crystal; space group; method; volume [Å³/atom]
monoclinic MgSrLi2P2; P2/m; r²SCAN; 19.4
orthorhombic InZnCsF6; Imma; GGA-PBE; 18.2
hexagonal Al2Hf; P6/mmm; r²SCAN; 17.4
Hf3Ni4Sb4; Amm2; r2SCAN+rVV10; 19.5